Calculated properties

Formula	Case	Theory	Remark	Minimum Cl–Cu bond distance to the substrate [angstrom]	Distance from Cl to the farthest surface Cu atom bonded to it [angstrom]	Vertical offset Δz from the highest non-H atom of the pre-adsorption surface [angstrom]
uncovered (111) face of copper	Cl atom (bonded to 3 Cu of the surface) of reacted SiCl4 (split into Cl3Si (on Cu) and Cl (on Cu)), areal coverage of 1.14 per square nanometer	r2SCAN+rVV10	other products may be lower	2.35	2.37	1.9